1. pristine (100) surface of TiN, MoO2Cl2 adsorbed on a full inhibitor layer of methanethiol (bound by MeSH → CH3S* + ½ H2; 6.2 per nm²), 1.78 nm² cell, gas at 10 Pa: transition-state theory on r²SCAN+rVV10 (remark: not checked against measurements; it binds more strongly between the inhibitors; its electronic state is in doubt; rates may be too high at low temperature; with estimated vibrations) log10(θ) at adsorption-desorption equilibrium for the intact molecule, 400 °C, reactions ignored -9.1